Relaxed structures from a DFT study of a free-standing 1.1 nm thick (110) film of Ni (Fm-3m); 9 atomic layers

They can include metastable forms, forms that only their symmetry keeps from distorting, and reference structures, such as a clean host or a free molecule. Many lattices were held, and may come from another functional.

A film (9 Ni atoms, net moment 5.7 μB), relaxed in PBEsol:
9
Lattice="2.4478 0 0 0 3.4617 0 0 0 24.8" pbc="T T F"
Ni 0 0 7.596
Ni 1.224 1.731 8.698
Ni 0 0 9.957
Ni 1.224 1.731 11.179
Ni 0 0 12.4
Ni 1.224 1.731 13.621
Ni 0 0 14.843
Ni 1.224 1.731 16.102
Ni 0 0 17.204
